GeY$_{2}$ (space group R-3m, rhombohedral); DFT (LDA); V/N: 27.9 Å^3/atom
CNTa$_{2}$Zr$_{2}$ (space group P3m1, trigonal); DFT-PBEsol; V/N: 14.7 Å^3/atom
MgCd2O3 (space group Cc); MACE-MPA-0 (machine-learned potential); V/N: 15.2 Å^3/atom
SiTiV (space group P4/nmm, tetragonal); HISS; V/N: 14.0 Å^3/atom